First-principles data

[Ce(C6H6O7)(H2O)6]⁺ dissolved in water, capped square antiprismatic, doublet, ligand bound by 1 alcohol OH and 2 carboxyl O, protonated at carboxyl O and coordinated alcohol O; ligand, in any protonation state: citrate
functional: ωB97M-V/SMD//B3LYP-D4 with no outer waters
IAO partial charge of Ce: 1.41 e
net IAO charge of the citrate ligand: -1.29 e
⟨q_IAO⟩ of the H₂O ligands: 0.15 e
IAO charge on the most positive H: 0.434 e
unpaired spin population on the Ce atom: 1.01